Compound; Symmetry; System; Functional; Remark; Result
ordered Cs₀.₅K₀.₅C; #62; -; PET-MAD-S 1.6+D3(BJ) (machine-learned potential); -; cell volume per atom 26.5 Å³ per atom
Zr2VAuN; P4/mmm; -; DFT-HSE06; -; bulk modulus B_0 188 GPa
Hf₄ScN₅; #166; neutral missing nitrogen atom (site 3 of 3), supercell size: 30 atoms; DFT-PBEsol; -; electronic density of states near the Fermi level (within about 0.4 eV) 0.286 states/eV per atom
SnRu₆Hf₅; #71; -; DFT-HSE06; -; electronic density of states near the Fermi level (within about 0.4 eV) 0.063 states/eV per atom
La3CuGeS7; P63; P substituting for S (site 2 of 3), 1 in 14; DFT-HSE06; doubtful: it includes the strain energy of another functional's geometry; substitution energy 2.88 eV
Mg₃SeS₂; #6; -; r2SCAN+rVV10; -; electron band mass 0.25 m₀
MoMgF₆; #163; -; DFT-HSE06; doubtful; theoretical largest gap near E_F 2.220 eV
IrNb; #123; substitutional calcium on the iridium site, substitution level 1/16; DFT-r2SCAN; -; electronic density of states near the Fermi level (within about 0.4 eV) 0.723 states/eV per atom
NbVFe2; P4/mmm; neutral V vacancy, 32-atom cell, from the pure elements; DFT-r2SCAN; doubtful; formation enthalpy 2.97 eV
Hg₃Sr; #194; substitutional sodium on the strontium site, substitution level 1/6; DFT-r2SCAN; -; "a-axis length 6.927 Å; lattice parameter c 5.177 Å; average distance from the dopant site to its 12 nearest neighbors 3.296 Å; ΔV/V (per-atom volumes) -1.806 %"
Sn₂Ge₂BSi₇; #1; middle one of the dopant pairs; r2SCAN-L; doubtful: it includes the strain energy of another functional's geometry; defect–defect interaction energy (negative if attractive) 0.257 eV
In₂Ba₃Ge₂; #71; (010) slab, 10.1 Å thick; DFT-HSE06; doubtful: it includes the strain energy of another functional's geometry; E_surf 0.65 J/m^2
YGaO3; C2/c; neutral Ga-on-Y antisite (site 1 of 2), 40-atom cell, from the pure elements; r2SCAN+D3(BJ); -; formation enthalpy 4.93 eV
In₂S₅; #9; -; DFT-HSE06; doubtful: this method may have relaxed the cell to another structure than the given one; "theoretical largest gap near E_F 2.154 eV; theoretical ε(lowest unoccupied) − ε(highest occupied) 2.154 eV"
Zn₄Ag₈Sc; #12; neutral zinc on the silver site (14-fold site), supercell size: 26 atoms; DFT-HSE06; -; electronic density of states near the Fermi level (within about 0.4 eV) 0.356 states/eV per atom
CdCo2F6; P-31m; (10-10) surface, 9.0 Å film; DFT-r2SCAN; -; maximum local spin moment 2.690 μB